DFT results

Q: What does DFT-LDA give for LaCd$_4$ (I4/mmm) (+1.8% shear strain between [100] and [001])?
A: The density of states within about 0.2 eV of the Fermi energy is 0.733 states/eV per atom, the energy difference ΔE with respect to the unstrained lattice is 0.832 meV per atom and the shear component of the stress tensor is 0.483 GPa.

Task: estimate the DFT-LDA result for WPtSe$_4$ (Pmn2$_1$) (on the lattice of WSnSe4).
Answer: calculated bandgap 0.00 eV

Task: estimate the DFT-LDA result for Ta$_4$GeC$_3$ (P$\bar{4}$3m).
Answer: minimum optical phonon frequency ω$_{min}$ at the Γ point (imaginary modes negative) 96.38 cm^-1

Q: What does DFT-LDA give for Hf$_2$TaTiO$_8$ (Pmm2)?
A: The ΔE$_f$ is -3.55 eV atom⁻¹.

Q: What does GGA-PBE give for Hf4Zr3Mn (Pmm2) (+1.12% shear strain between [001] and [010])?
A: The magnetic moment is 0.44 μ_B/atom.

Q: What does DFT-LDA give for Li$_2$BiSbO$_6$ (R3) (+1.6% biaxial strain in the (0001) plane, other dimensions held)?
A: The CBM effective mass is 0.42 m_0.

Task: estimate the GGA-PBE result for TiVO$_4$ (I$\bar{4}$m2) (+0.5% uniaxial strain along [001]).
Answer: mean atomic volume 11.4 Å³/atom

Q: What does revPBE give for PbLaNi$_2$S$_6$ (Fm$\bar{3}$m)?
A: The density of states within about 0.2 eV of the Fermi energy is 0.637 states/eV per atom.

Task: estimate the GGA-PBEsol result for WGeSi (C2/m) (+2.4% biaxial strain in the (010) plane).
Answer: density of states within about 0.4 eV of the Fermi energy 0.236 states/eV per atom, energy difference ΔE with respect to the unstrained lattice 21.99 meV per atom and mean biaxial stress (tension positive) 9.751 GPa

Task: estimate the GGA-PBE result for a two-dimensional crystal of LiCuBr$_2$ (-1% uniaxial strain in its plane, at right angles to a shortest lattice vector) (remark: doubtful: the reference from which the result counts may be unsound).
Answer: ionization potential 5.48 eV

Q: What does GGA-PBEsol give for ordered Hg$_{0.5}$Zn$_{0.5}$S (P3m1)?
A: The minimum optical phonon frequency ω$_{min}$ at the Γ point (imaginary modes negative) is 36.73 cm^-1.

In the lab, unstrained Fe2C (χ, C2/c) shows a saturation moment per atom of 1.17 μB.
Q: What does WC give for Fe2C (Pnnm) (+3% biaxial strain in the (100) plane)?
A: The magnetic moment is 1.08 μ_B/atom.